Formula; Functional; Remark; Rate per path of descending the step by a hop (25 °C) [s⁻¹]; Rate per path of descending the step by a hop (100 °C) [s⁻¹]; Rate per path of descending the step by a hop (250 °C) [s⁻¹]; Rate per path of descending the step by a hop (400 °C) [s⁻¹]
Al adatom at a close-packed Cu(100) step; transition-state theory on RPBE with r2SCAN+rVV10's prefactor; the same calculation in r2SCAN+rVV10 missed its lab check on barriers; 37; 6800; 2.6e+06; 7.1e+07
isolated Rh adatom at an Mg-alloyed B-type step edge on Rh(111) (Mg in alternate edge sites); transition-state theory on r2SCAN+rVV10 with PBEsol's prefactor; "this method missed its lab check on barriers; the adatom is metastable, as it's lower once it enters or rearranges the surface; the slab's magnetism may be an artefact; the added element's arrangement is assumed"; 3.2e-08; 0.00033; 12; 4100
isolated Ir adatom at an Ti-alloyed B-type step edge on Ir(111) (Ti in alternate edge sites); transition-state theory on r2SCAN+rVV10; "this method missed its lab check on barriers; the adatom is metastable, as it's lower once it enters or rearranges the surface; the added element's arrangement is assumed"; 34; 4900; 1.5e+06; 3.4e+07
a single Mo adatom at a close-packed step, with Ge in every second site of its edge, of Mo(110); transition-state theory on r2SCAN+rVV10; "this method missed its lab check on barriers; the adatom is metastable, as it's lower once it enters or rearranges the surface; the slab's magnetism may be an artefact; the added element's arrangement is assumed"; 2.7e-16; 1.2e-10; 0.00033; 1.2
a single W adatom at an A step (with a square microfacet) of Ru(0001); transition-state theory on RPBE with PBEsol's prefactor; "the same calculation in r2SCAN+rVV10 missed its lab check on barriers; the adatom is metastable, as it's lower once it enters or rearranges the surface"; 3.5e-09; 5.5e-05; 3.3; 1500
a single Al adatom at a close-packed step of Al(100); transition-state theory on r2SCAN+rVV10; this method missed its lab check on barriers; 0.037; 27; 50000; 3.3e+06